First-principles data

Formula & Space group & Method & Bulk modulus B [GPa] \\
\hline
Ta5VC6 & C2/m & r2SCAN+rVV10 & 320 \\